r2SCAN+rVV10 gives the Ag(111) surface carrying 4.6 adsorbed hydrogen atoms per nm², with no termination before adsorption (0.86 nm² cell) (remark: from a provisional projection) a mean ICOHP in the starting surface of the silver–silver back bonds that remain intact, surface Ag subsequently bonded to 1 added H of -0.62 eV and a mean ICOHP per intact Ag–Ag back bond in the modified surface, surface Ag carrying 1 added H of -0.59 eV.